{"formula": "ordered Cs0.5K1.5LiLaCl6", "sg": "P-4m2", "xc": "DFT-PBE", "remark": "doubtful: the cell and its end members may not have kept one structure", "energy of mixing from Cs2LiLaCl6 and K2LiLaCl6 in the Fm-3m structure [meV/atom]": 0.477}